Calculated properties

strontium vanadium fluoride SrVF₆ (R3̄m, no. 166), biaxial ε∥ = -1%, (112̄0) plane by r²SCANh -> volume 12.5 Å3/atom
Ti2Nb2Ru (R-3m) by hybrid DFT (HSE06) -> electronic DOS in a window of about ±0.2 eV centered on the Fermi energy 0.777 states/eV per atom
Ca₃Mg₃Ag₂Au₄ intermetallic (Cm, no. 8) by hybrid DFT (HSE06) -> formation energy per atom -0.51 eV per atom
Cu2ZnGeTe4 (I-42m) by MACE-MPA-0 (machine-learned potential) -> volume 28.4 Å3/atom
CdGeAsSb (Cc, no. 9), biaxial ε∥ = +1%, (100) plane by DFT (PBEsol) -> longest center-to-vertex distance in the Ge coordination polyhedron 2.653 Å, relative change in the (100) interplanar spacing -0.681 %
tantalum vanadium boride TaVB₄ (P6/mmm, no. 191) by PET-MAD-S 1.6 (machine-learned potential) -> volume 8.4 Å3/atom
Cd3HgSeTe3 (R3m) by DFT (r2SCAN) -> calculated VBM–CBM gap 0.44 eV
Cu₁₀InSn intermetallic (C2/m, no. 12), under biaxial strain of -2.4% in the (010) plane, other dimensions fixed by DFT (PBEsol) -> E(ε) − E(0) 15.95 meV per atom, average in-plane stress (tensile positive) -8.613 GPa
HfPd₂ intermetallic (Fmmm, no. 69) by hybrid DFT (HSE06) -> calculated VBM–CBM gap 0.00 eV
CaCsSCl (R3m) by r²SCAN+rVV10+SOC -> calculated Eg (direct) 3.578 eV
ordered HgS₀.₆Se₀.₂Te₀.₂ (R3m, no. 160), in the unit cell of Cd₅S₃SeTe by DFT (PBEsol) -> lowest optical phonon frequency at Γ (imaginary shown as negative) 12.88 cm⁻¹
zinc tin bismuth arsenide Zn₂Sn₂Bi₃As (C2, no. 5) by DFT (r2SCAN) -> formation energy per atom -0.01 eV per atom
SeOF₂ (P1, no. 1) by HSE06+D3(BJ) -> calculated VBM–CBM gap 5.79 eV
Ba₃GeN (Pm3̄m, no. 221), in the unit cell of Ba₃SnN by HISS -> calculated VBM–CBM gap 0.00 eV
SrV2O6 (C2/m) by DD-r²SCANH+SOC -> calculated VBM–CBM gap 5.94 eV
Ba10MgCd (I4/mmm) by DFT (PBEsol) -> polycrystalline shear modulus in the Voigt-Reuss-Hill approximation 7.30 GPa, aggregate Young's modulus Y (VRH) 17.73 GPa, elastic stiffness coefficient c11 18.55 GPa, elastic stiffness coefficient c12 7.74 GPa, elastic stiffness coefficient c13 7.24 GPa, elastic stiffness coefficient c33 13.12 GPa